YCuSc$_4$S$_8$ (R3m); r2SCAN shifted to the HSE06 gap; refractive index at 589 nm (across c): 2.86; refractive index at 589 nm (along c): 2.85
C$_{28}$H$_{20}$CuN$_6$O$_8$S$_2$ (P$\bar{1}$); r2SCAN+rVV10 shifted to the HSE06 gap; refractive index at 589 nm (at 18° from b): 1.71; refractive index at 589 nm (at 34° from c): 1.84; refractive index at 589 nm (at 49° from a): 2.10